Computed values

HSE06 predicts that Ca substituting for Nb (CaNb) (site 2 of 2) in NbSe2 [P6_3/mmc, #194] (1 in 12) has a density of states within about 0.4 eV of the Fermi level of 0.459 states/eV per atom.